Simulation summary

Lithium at the zirconium position in t-ZrO₂ was studied in r2SCAN (remark: the spin is unsure; this charge state isn't settled), where its local moment on the Li atom (charge +3, in its PAW sphere) equals 0.00 μB, its local moment on the Li atom (charge +2, in its PAW sphere) equals 0.00 μB and its local moment on the Li atom (charge 0, in its PAW sphere) equals 0.00 μB.
Within r2SCAN, a Zn atom (bonded to 4 O; 2.78 Å from the defect) at an O vacancy (charge +2; the missing O was bonded to 2 In and 2 Zn; nearest metals In at 2.2 Å, Zn at 2.2 Å, In at 2.3 Å, Zn at 2.8 Å and Zn at 3.4 Å) in a-In-Zn-O (cation ratio In:Zn = 1:2) (remark: not checked against measurements; a learned potential made the glass; without the cell's charged background, about 0.2 eV higher per unit of positive charge; with the core hole its sign may differ) is found to have an initial-state Zn 1s binding-energy shift (relative to its element's mean in the defect-free film) of 0.12 eV and an initial-state Zn 1s binding-energy shift (relative to the same atom without the defect) of 0.12 eV.
A hydrogen–magnesium defect pair (Hᵢ–Mg_C) in C (Fd3̄m, cubic) (charge +1, spin 1, about C3v symmetry, nucleus: C with 4 C at 1.50 to 1.60 Å and 1 Mg at 1.99 Å, 1.53 Å from the atom with the most spin, mean of 3 alike) was studied in r2SCAN on HSE06 geometries (remark: in a test radical the isotropic part was over 25% off the all-electron value), where its isotropic ¹³C hyperfine coupling a equals -5.59 MHz and its axial ¹³C hyperfine coupling b (A∥ = a + 2b) equals 1.14 MHz.
Within r2SCAN+rVV10, the etch step *YF3 + *O + HF(g) + HF(g) → *YF3-F + *O-H + HF(g) (HF splitting its H-F bond over YF3 and O, with a second HF as the proton's relay) on fluorinated cubic bixbyite Y₂O₃(111) with F density 9.3 nm⁻² (simulation cell of 1.94 nm²) (remark: not checked against measurements; the surface has many forms, and lower ones may exist) is found to have a co-adsorption energy of both molecules before reaction (negative if bound) of -1.52 eV, a reaction energy (from the separated reactants to the separated products) of -0.05 eV and a reaction energy (from the separated reactants to the adsorbed products, before desorption) of -1.23 eV.
A surface N atom (bonded to 2 Si, and to Cl of the adsorbate; 0.3 Å below the adsorbate-free surface's top heavy atom) beside reacted ClF3 (split into Cl (on N) and 3 × F (on Si)) on beta-Si₃N₄ (0001) (clean surface) (surface coverage 0.67 nm⁻²) was studied in PBEsol ΔSCF on r2SCAN+rVV10 geometries (remark: its lab check passed, but had no case like this; the surface is metastable, as it has a lower form; other products may be lower), where its core-level N 1s binding energy (from the vacuum level of the adsorbate-free surface, calibrated to one measured line) equals 404.46 eV and its core-level N 1s binding-energy shift (relative to the substrate's own line) equals 1.65 eV.
Within ωB97M-V//ωB97X-D3(BJ), the Ta(CH₃O)₃(NH₂)₂···NH₃ precursor complex on the gas-phase protolysis pathway to Ta(CH₃O)₂(NH₂)₃ + CH₃OH (in the singlet electronic state) (remark: not checked against measurements) is found to have an enthalpy at 298 K relative to the separated reactants of -38.8 kJ/mol.
the gas-phase dissociation BMe2(OPh) → BMe(OPh) + CH3 was studied in r2SCAN-D4//ωB97X-D3(BJ) (remark: not checked against measurements), where its bond dissociation energy at 0 K equals 4.10 eV.
A complex of a missing carbon atom and vanadium at the silicon position in 4H-SiC (4H polytype, charge +2, spin 1/2, on the hexagonal site of C and the quasi-cubic site of Si, about Cs symmetry, nucleus: Si with 4 C at 1.88 to 1.91 Å, 3.31 Å from the atom with the most spin) was studied in HSE06, where its net spin on the atom (in its Voronoi cell) equals 0.009 electrons, its net s spin on the atom (in its PAW sphere) equals 0.003 electrons and its net p spin on the atom (in its PAW sphere) equals 0.005 electrons.
Within HSE06, N on O's site in theta-Al2O3 (C2/m) (on the O site with 3 Al neighbours at a mean 1.83 Å, net spin 0 μB at charge +3 and 1 μB at charge +2) (remark: it has rearranged away from the named sites; the same atoms are lower as another defect) is found to have a mass-weighted displacement ΔQ between the charge states (+3/+2) of 4.65 amu^½ Å and a largest displacement of an atom between the charge states (+3/+2) of 0.68 Å.
A Zn atom (neighbours O at 1.94, 1.94, 2.06, 2.14 and 2.35 Å; nearest metal Zn at 2.95 Å; 2.51 Å from the defect) at interstitial H (charge +1; as a hydroxyl; nearest metals Zn at 2.4 Å, Zn at 2.4 Å, Zn at 2.5 Å, Zn at 2.6 Å and Zn at 2.8 Å) in a-Ga-Zn-O (cation ratio Ga:Zn = 1:5) was studied in LAK ΔSCF on r2SCAN geometries (remark: not checked against measurements; a learned potential made the glass; includes a lasting rearrangement of the glass; without the cell's charged background, about 0.2 eV higher per unit of positive charge), where its core-level Zn 2p binding-energy shift (relative to its element's mean in the defect-free film) equals -0.42 eV.
Within LAK on r2SCAN geometries, Si₃Ge in the P-4m2 structure with 0.521% substitution of Si by In (1.9×10²⁰ cm⁻³) (long-range-ordered alloy, q = 0 dopant with periodic images, nearest neighbors 2 Si and 2 Ge, r2SCAN lattice of the undoped host, site point group mm2, no SOC) (remark: not checked against measurements; another form is close in energy, and other methods may prefer it) is found to have a Fermi level below the valence band edge (undoped host with as many holes in jellium) of 0.120 eV.
the gas-phase ion-pair formation e⁻ + C2F5CH2OH → CF3CF2CH2⁺ (rearranged) + OH⁻ + e⁻ (parent molecule: 2,2,3,3,3-pentafluoro-1-propanol) was studied in CCSD(T)//ωB97X-D3(BJ) (remark: not checked against measurements), where its thermochemical threshold energy at 0 K equals 10.40 eV.
Within r2SCAN + T-matrix and Boltzmann transport, sodium at an interstitial site in ZnO (+1 charge state, 1 × 10²⁰ defects per cm³, excluding phonon scattering by free carriers) (remark: this method missed its lab check on dopants that give free carriers; the defect's scattering is probably a little low) is found to have a mean phonon-defect scattering rate from the force-constant change alone (1.5 THz) of 2.7 ns⁻¹, a mean phonon-defect scattering rate from the force-constant change alone (2 THz) of 11 ns⁻¹, a mean phonon-defect scattering rate from the force-constant change alone (3 THz) of 61 ns⁻¹ and a mean phonon-defect scattering rate from the force-constant change alone (4 THz) of 83 ns⁻¹.
An I atom (bonded to Si of the surface) of reacted TiI4 (split into I2Ti (on Ni and Si), I (on Si) and I (on Ni)) on clean NiSi(010) (Pnma setting, b the shortest axis) (surface coverage 0.89 nm⁻²) was studied in RPBE ΔSCF on r2SCAN+rVV10 geometries (remark: not checked against measurements; the thin slab distorts; the surface is metastable, as it has a lower form; other products may be lower), where its core-level I 3d5/2 binding-energy shift (relative to I bonded to Ti in gaseous titanium tetraiodide, after adding the adsorbate-free surface's work function) equals -2.26 eV.
Within r2SCAN ΔSCF on r2SCAN+rVV10 geometries, a Ga atom (in CH5GaN; bonded to N and C, and to 2 O of the surface) of the adsorbed product of the step O-GaMe2* + NH3 → O-GaMe(NH2)* + CH4 (earlier: GaMe3 binds at O-H and loses Me as CH4) on α-cristobalite SiO₂(101) surface with 4.9 single silanol groups per nm² (surface coverage 0.61 nm⁻²) (remark: its lab check passed, but had no case like this; its calibration, in a metal, may not carry over; the product may have lower forms) is found to have a core-level Ga 2p3/2 binding energy (from the vacuum level of the adsorbate-free surface, calibrated to one measured line) of 1123.68 eV.
Within r2SCAN, a boron–boron defect pair (B_Ga–B_Ga) in GaN (charge +1, C1 symmetry, local vibrational mode: the 11th highest of 13 found about its light atoms, in a phonon gap) (remark: its lab check passed, but had no case like this; further local modes may be missing) is found to have a harmonic wavenumber of 421 cm-1 and a harmonic wavenumber (¹⁰B in place of ¹¹B at both of the defect's B) of 425 cm-1.
Within rev-vdW-DF2, CH₃Cl* dissociation to CH₃* and Cl* on Mo/Si-terminated t-MoSi₂(110) is found to have a C-Cl distance in the transition state (breaking bond) of 2.70 Å, a magnitude of the transition state's imaginary frequency (rigid slab) of 136 cm-1, a net Bader charge on the adsorbate in the transition state of -0.46 e and a zero-point correction to the forward barrier of -0.15 eV.
O₃ over fluorinated c-In₂O₃(111) (bixbyite, 10.1 F per nm²) (adsorbed as the whole molecule, 0.56 per square nanometre) was studied in ωB97M-V//r2SCAN+rVV10 (remark: not checked against measurements; one of several forms of this termination), where its adsorption energy (negative if bound) equals -0.51 eV.
Within ωB97X-D3(BJ), the gas-phase reaction HfCp2Cl2 + cyclo[OSiH2OSiH2] → Hf(OSiH2OSiH2(cyclo[CHCHCHCHCH]))CpCl2 (second reactant: a molecular model of a siloxane ring of two Si; surface modeled: silica) is found to have a Hf-C distance (reacting bond in the first reactant) of 2.48 Å, a Hf-C Mayer bond order (reacting bond in the first reactant) of 1.80, a Hirshfeld charge on the Hf in the first reactant of 0.51 e, a Si-O distance (reacting bond in the second reactant) of 1.68 Å, a Si-O Mayer bond order (reacting bond in the second reactant) of 1.06 and a Hirshfeld charge on the Si at the reaction site in the second reactant of 0.5 e.
Within HSE06 on r2SCAN+rVV10 geometries, Gd-doped tetragonal (P42/nmc) Hf₀.₂₅Zr₀.₇₅O₂ with Gd on 6.25% of cation sites and compensating vacancies on 1.56% of O sites (fully relaxed Zr₂₃Hf₇Gd₂O₆₃ supercell, one special quasi-random structure) (remark: not checked against measurements; 4f levels left out) is found to have a highest filled level relative to the polar Pca21 phase's (aligned at the anions) of -0.06 eV and a lowest empty level relative to the polar Pca21 phase's (aligned at the anions) of 0.73 eV.
La migration by the vacancy mechanism in RuAl (Pm-3m) (starting from La on Ru's site and a vacancy of Ru, whose lowest pair has La moved to Al's site) was studied in r2SCAN, where its Bader charge of La (in the lowest state) equals 0.80 e, its magnetic moment of La (in the lowest state) equals 0 μB, its relaxation volume (in the lowest state) equals 12.8 Å³, its shortest La-Ru distance (in the lowest state) equals 2.51 Å and its shortest La-Al distance (in the lowest state) equals 2.92 Å.
Within rev-vdW-DF2, the reaction Al(CH3CH(CH2)CH3)2(dmap)* → Al(CH3CH(CH2)CH3)(dmap)* + CH3CH(CH2)CH3* on Al-terminated Ni2Al3(10-11) (dmap: 1-dimethylamino-2-propoxide) is found to have a Al-C distance in the transition state (breaking bond) of 2.50 Å, a magnitude of the transition state's imaginary frequency (rigid slab) of 49 cm-1, a net Bader charge on the adsorbate in the transition state of -1.52 e and a zero-point correction to the forward barrier of 0.02 eV.
Within dielectric-dependent r2SCAN hybrid on r2SCAN geometries, Na on Cd's site at the perfect screw dislocation in CdTe (F-43m) (Burgers vector 1/2⟨110⟩, line along ⟨110⟩, core structure: shuffle set, in the middle of a six-membered ring, one defect per 18.5 Å of line) (remark: the same calculation in r2SCAN missed its lab check in Si) is found to have a binding energy to the dislocation (positive if they attract, charge -1) of 0.59 eV.
Calcium at the titanium position in TiSi (Pnma, orthorhombic) (element-rich limits at μ_i = μ_i(pure element) or where a vacancy formation energy reaches zero, other compounds neglected) was studied in RPBE on r2SCAN geometries (remark: not checked against measurements), where its solution energy (Ti-rich, Ca from bulk Ca) equals 2.36 eV and its solution energy (Si-rich, Ca from bulk Ca) equals 0.88 eV.